When RbTlRuF₆ [F4̄3m] (fixed KTlRuF₆ cell) is calculated with PBEsol (remark: doubtful: the average over energy may be far from the value at the Fermi level itself, and can even change the other way), the D(E) averaged from about 0.2 eV below to about 0.2 eV above EF is 0.870 states/eV per atom. When NbCrB₂ [Amm2] is calculated with OFR2, the D(E) averaged from about 0.2 eV below to about 0.2 eV above EF is 0.533 states/eV per atom and the mean Fermi speed is 3.749 10⁵ m/s. When NbMoMgC [P3̄m1] (fixed NbMoInC cell) is calculated with HSE06, the D(E) averaged from about 0.2 eV below to about 0.2 eV above EF is 0.492 states/eV per atom. We ran PBEsol on Ti₅Co₄Ag [P4/mmm] and found that its D(E) averaged from about 0.2 eV below to about 0.2 eV above EF is 1.173 states/eV per atom and its largest local spin magnetic moment μ_spin is 0.595 μB. We ran optB88-vdW on PdAgZnTl [F4̄3m] and found that its D(E) averaged from about 0.2 eV below to about 0.2 eV above EF is 0.309 states/eV per atom and its mean Fermi speed is 10.35 10⁵ m/s. We ran HSE06 on CuSn₂ [Fm3̄m] (remark: doubtful) and found that its D(E) averaged from about 0.2 eV below to about 0.2 eV above EF is 0.458 states/eV per atom and its mean Fermi speed is 11.77 10⁵ m/s. When Mn₆BGe₂ [P6̄2m] (+0.5% uniaxial deformation along [112̄0]) is calculated with PBEsol, the D(E) averaged from about 0.2 eV below to about 0.2 eV above EF is 0.734 states/eV per atom, the spin polarization near the Fermi level is 64.09 %, the largest local spin magnetic moment μ_spin is 2.371 μB, the energy difference ΔE with respect to the unstrained lattice is 0.137 meV/atom and the uniaxial stress (+ tensile, − compressive) is 1.089 GPa. When WAu₄ [I4/m] (+1% uniaxial deformation along [100]) is calculated with r²SCAN (remark: doubtful: the average over energy may be far from the value at the Fermi level itself, and can even change the other way), the D(E) averaged from about 0.2 eV below to about 0.2 eV above EF is 0.906 states/eV per atom. When TaMo₂BC [Pmc2₁] is calculated with HSE06, the D(E) averaged from about 0.2 eV below to about 0.2 eV above EF is 0.405 states/eV per atom. When CoPtPd₂Si₅ [P3m1] (+3% strain along [0001], no Poisson relaxation) is calculated with r²SCAN, the D(E) averaged from about 0.2 eV below to about 0.2 eV above EF is 0.348 states/eV per atom, the energy difference ΔE with respect to the unstrained lattice is 8.271 meV/atom and the uniaxial stress (+ tensile, − compressive) is 5.573 GPa. We ran r²SCAN on Ca₆AlGaO₂ [Fm3̄m] and found that its D(E) averaged from about 0.2 eV below to about 0.2 eV above EF is 0.667 states/eV per atom. When YLuAu₂In₄ [Amm2] (fixed YLuNi₂In₄ cell) is calculated with r²SCAN, the D(E) averaged from about 0.2 eV below to about 0.2 eV above EF is 0.349 states/eV per atom.